Formula & Symmetry & Case & Theory & N↑ − N↓ summed over all Ag atoms [electrons] & N↑ − N↓ summed over all Ga atoms [electrons] & N↑ − N↓ summed over all O atoms [electrons] & N↑ − N↓ summed over all Zn atoms [electrons] \\
\hline
wurtzite ZnO & P6$_3$mc & defect pair of a silver-on-zinc substitution and a gallium-on-zinc substitution, defect charge +1, electron spin 1/2, point symmetry ~C1 & r2SCAN on HSE06 geometries & 0.37 & 0.00 & 0.58 & 0.05 \\